Computed values

- monoclinic La$_{2}$YGa$_{3}$N$_{6}$ in C2, No. 5: SOGGA hole mass (harmonic mean over directions) 1.542 m_e, energy of mixing from LaGaN2 and YGaN2 in the P3121 structure 2.560 meV/atom
- BaHfS3 in Cmcm: GGA-PBEsol (remark: doubtful) hole mass (harmonic mean over directions) 0.438 m_e
- rhombohedral Sr$_{3}$VPO$_{8}$ in R3m, No. 160: GGA-PBEsol (remark: doubtful) hole mass (harmonic mean over directions) 2.362 m_e
- monoclinic ordered SnS$_{0.25}$Se$_{1.75}$ in Cm, No. 8, ultrathin sheet, 2 layers thick: DFT-LDA hole mass (harmonic mean over directions) 0.323 m_e
- monoclinic ordered In$_{0.5}$Ga$_{0.5}$AlS$_{2}$Se in Cm, No. 8: HSE06+D3 hole mass (harmonic mean over directions) 0.881 m_e, energy of mixing from InAlS2Se and GaAlS2Se in the Cmc21 structure 5.931 meV/atom
- monoclinic ordered In$_{0.375}$Ga$_{0.625}$P$_{0.5}$As$_{0.5}$ in Cm, No. 8: GGA-PBEsol hole mass (harmonic mean over directions) 0.116 m_e, energy of mixing from In2PAs and Ga2PAs in the Pmc21 structure 25.27 meV/atom
- Ir4BiSb3Se4 in R3: r2SCAN meta-GGA hole mass (harmonic mean over directions) 0.389 m_e, median energy of the optical transitions 3.492 eV, energy of mixing from IrBiSe and IrSbSe in the P213 structure 4.272 meV/atom
- orthorhombic CdHfTiO$_{5}$ in Cmc2$_{1}$, No. 36: WC (remark: doubtful) hole mass (harmonic mean over directions) 4.610 m_e
- trigonal Ba$_{2}$SnTe$_{3}$ in P$\bar{3}$m1, No. 164: DFT-LDA (remark: doubtful) hole mass (harmonic mean over directions) 0.648 m_e
- trigonal Na$_{2}$ThAs$_{2}$ in P$\bar{3}$m1, No. 164: GGA-PBEsol (remark: doubtful) hole mass (harmonic mean over directions) 0.934 m_e
- monoclinic GeAsSe in C2/m, No. 12: r2SCAN+D3(BJ) hole mass (harmonic mean over directions) 0.422 m_e
- WMoSSe3 in P2/m, sheet, 1 layer: optB88-vdW hole mass (harmonic mean over directions) 0.542 m_e
- monoclinic MnPdO$_{4}$ in C2/m, No. 12: rVV10 (remark: not the ground state; doubtful) hole mass (harmonic mean over directions) 3.211 m_e
- MgAgCl3 in P21/m: BEEF-vdW (remark: doubtful) hole mass (harmonic mean over directions) 2.020 m_e
- tetragonal Cd$_{2}$PbGeP$_{4}$ in I$\bar{4}$, No. 82: r2SCAN meta-GGA hole mass (harmonic mean over directions) 0.169 m_e, shear modulus (Hill average) 31.86 GPa, Young's modulus (Hill average) 82.00 GPa, energy of mixing from CdGeP2 and CdPbP2 in the I-42d structure 4.949 meV/atom, Poisson's ratio (Hill average) 0.287, longitudinal speed of sound in a polycrystal 4.494 km/s
- Pb8Se3S5 in P2/m: WC (remark: doubtful: the gap is so narrow that the bands may be inverted) hole mass (harmonic mean over directions) 0.116 m_e
- monoclinic NaAgZn$_{2}$In$_{2}$S$_{6}$ in Pm, No. 6: GGA-PBEsol hole mass (harmonic mean over directions) 0.482 m_e, shear modulus (Hill average) 17.45 GPa, Young's modulus (Hill average) 47.52 GPa, highest zone-centre vibration of the computed cell 362.5 cm⁻¹, Poisson's ratio (Hill average) 0.362, longitudinal speed of sound in a polycrystal 4.422 km/s
- monoclinic Pb$_{3}$S$_{2}$Se in C2/c, No. 15: r2SCAN meta-GGA (remark: doubtful) hole mass (harmonic mean over directions) 0.146 m_e
- monoclinic ordered Hf$_{0.5}$Zr$_{1.5}$SnS$_{2}$Se$_{4}$ in Cm, No. 8: rev-vdW-DF2 (remark: doubtful: the gap is so narrow that the bands may be inverted) hole mass (harmonic mean over directions) 0.268 m_e
- tetragonal MgBePb$_{2}$P$_{4}$ in I$\bar{4}$, No. 82: GGA-PBEsol (remark: doubtful: the gap is so narrow that the bands may be inverted) hole mass (harmonic mean over directions) 0.110 m_e
- cubic ordered TaPtAl$_{0.25}$In$_{0.75}$ in P$\bar{4}$3m, No. 215: GGA-PBEsol hole mass (harmonic mean over directions) 0.216 m_e, shear modulus (Hill average) 74.54 GPa, Young's modulus (Hill average) 196.4 GPa, highest zone-centre vibration of the computed cell 300.0 cm⁻¹, energy of mixing from TaPtAl and TaPtIn in the F-43m structure 0.614 meV/atom, Poisson's ratio (Hill average) 0.318
- ZrSnSe4 in Cmc21, sheet, 2 layers: DFT-LDA hole mass (harmonic mean over directions) 0.460 m_e
- tetragonal Zr$_{2}$N$_{2}$O in I4/mmm, No. 139: r2SCAN meta-GGA (remark: doubtful) hole mass (harmonic mean over directions) 0.755 m_e
- Ga2Se3 in C2/m: DFT-LDA hole mass (harmonic mean over directions) 0.533 m_e
- orthorhombic CaMgZn$_{2}$Se$_{4}$ in Amm2, No. 38: WC (remark: doubtful) hole mass (harmonic mean over directions) 1.686 m_e
- MgSb2F8 in C2/m: SCAN+rVV10 (remark: doubtful) hole mass (harmonic mean over directions) 3.195 m_e
- ZrTiNi2Ge2 in R3m: r2SCAN+rVV10 hole mass (harmonic mean over directions) 0.667 m_e
- monoclinic Fr$_{2}$Zn$_{2}$Te$_{3}$ in C2/m, No. 12: PBEsol+U (remark: doubtful) hole mass (harmonic mean over directions) 0.914 m_e
- rhombohedral CsRb$_{2}$Ag$_{3}$Bi$_{2}$ in R$\bar{3}$m, No. 166: r2SCAN meta-GGA hole mass (harmonic mean over directions) 0.583 m_e, shear modulus (Hill average) 8.84 GPa, Young's modulus (Hill average) 22.71 GPa, elastic constant C11 28.55 GPa, elastic constant C12 11.43 GPa, elastic constant C13 12.03 GPa
- monoclinic ordered In$_{0.5}$Al$_{0.5}$ScO$_{3}$ in Cm, No. 8: GGA-PBEsol hole mass (harmonic mean over directions) 3.144 m_e
- monoclinic WMo$_{2}$SSe$_{5}$ in Cm, No. 8, ultrathin sheet, 1L: DFT-LDA hole mass (harmonic mean over directions) 0.558 m_e
- monoclinic BaScAuS$_{3}$ in P2$_{1}$/m, No. 11: N12 hole mass (harmonic mean over directions) 0.629 m_e